YbPdTl (P31m), Ga substituting for Tl, 1 in 9 by r²SCAN-L -> DOS near E_F (about ±0.4 eV) 0.437 states/eV per atom
scheelite-type SrCrO4 by MACE-MPA-0 (machine-learned potential) -> Hill-averaged shear modulus G_H 28.28 GPa, E_VRH 74.17 GPa, second-order elastic constant C11 100.6 GPa, second-order elastic constant C12 48.05 GPa, second-order elastic constant C13 45.83 GPa, second-order elastic constant C33 109.4 GPa
LiHg2InS4 (Pmn21, no. 31) by HSE06 -> length of lattice vector a 8.246 Å, length of lattice vector b 7.069 Å, c 6.691 Å, density 5.545 g/cm3, average nearest-neighbor distance 2.479 Å, Li–neighbour distance averaged over the 4 closest atoms 2.453 Å
MgRhPdZn (F-43m, no. 216) by PET-OMAD-S (machine-learned potential) -> compression modulus 139 GPa
BeCd3TeSe3 (R3m) by PBEsol -> E_form -0.51 eV/atom
ordered Sn0.25Ge0.75 (C2, no. 5), neutral vacant Ge site (Va_Ge) (site 5 of 5), 36-atom supercell, Sn-rich conditions by r2SCAN -> defect formation enthalpy ΔH_f 2.23 eV
CaLaBi6 (P4/mmm, no. 123), In on the Bi site (In_Bi) (next to 8 Bi and 4 Ca), substitution level 1/24 by r2SCAN -> DOS near E_F (about ±0.4 eV) 0.550 states/eV per atom
YSbS3 (P21/m, no. 11), (010) surface, 12.2 Å thick layer by LDA -> computed bandgap energy 1.35 eV
Ba3P2O8 (R-3m), As substituting for P, 1 in 8 by r2SCAN (remark: doubtful: two programs disagree under PBEsol) -> average distance from the dopant site to its 4 nearest neighbors 1.690 Å
ordered GaP0.4As0.4Sb0.2 (C2, no. 5), Ge on the As site (Ge_As), substitution level 1/6 by PBEsol -> computed largest E_g near the Fermi energy 0.756 eV, computed occupied-unoccupied gap 0.000 eV
Sr3ScCrO6 (R-3c) by MACE-MPA-0+D3(BJ) (machine-learned potential) (remark: not the ground state) -> second-order elastic constant C44 56.61 GPa, polycrystalline Poisson's ratio ν (Hill average) 0.257
Ti9Ge2Te16 (R3m, no. 160), two widely spaced dopants by OFR2 -> DOS near E_F (about ±0.4 eV) 0.523 states/eV per atom
InAl2As2Sb (I-4m2, no. 119) by HSE03 -> computed minimum direct band gap 1.223 eV
Hf2GaAl3 (R-3m), Zr substituting for Hf, 1 in 8 by HSE06 -> substitution energy -0.37 eV
Ge3N4 (I41/amd, no. 141), Au on the Ge site (Au_Ge) (6-fold site), substitution level 1/12 by PBEsol -> substitution energy 4.35 eV
Ti2Bi (I4/mmm, no. 139), (100) surface, 4.1 Å thick layer by r²SCAN+SOC -> DOS near E_F (about ±0.2 eV) 1.864 states/eV per atom
CaAuGa (C2/m), (110) surface, 7.8 Å film by r²SCAN+SOC (remark: doubtful: it includes the strain energy of another functional's geometry) -> surface energy per unit area 1.23 J m-2
CdGeP2 chalcopyrite, S on the P site (S_P), substitution level 1/16 by HSE06 (remark: doubtful: it includes the strain energy of another functional's geometry) -> substitution energy 0.54 eV
Sr2Bi3 (Pnna, no. 52), neutral vacant Bi site (Va_Bi) (10-fold site), 40-site supercell by HSE06 -> DOS near E_F (about ±0.4 eV) 0.283 states/eV per atom
Ti2TaZn6 (P6/mmm), neutral Ti vacancy, 27-atom cell by r²SCAN+SOC -> DOS near E_F (about ±0.4 eV) 0.602 states/eV per atom
SrRuGa (P4/nmm, no. 129), (101) surface, 7.5 Å thick layer by HSEsol -> computed bandgap energy 0.00 eV
Sr3Sn2O7 (Cmcm, no. 63), Rb on the Sr site (Rb_Sr) (5-fold site), substitution level 1/6 by HSE06 -> computed largest E_g near the Fermi energy 3.445 eV, computed occupied-unoccupied gap 0.000 eV, total spin magnetic moment of the cell 1 Bohr magnetons, largest on-site spin moment 0.187 Bohr magnetons
In6P4AsSb (C2, no. 5), neutral interstitial O (O_i), 36-site supercell by DD-r²SCANH -> computed largest E_g near the Fermi energy 0.962 eV, computed occupied-unoccupied gap 0.962 eV
PdCu6 (R-3m, no. 166), neutral vacant Pd site (Va_Pd), 28-site supercell by LDA -> DOS near E_F (about ±0.4 eV) 0.308 states/eV per atom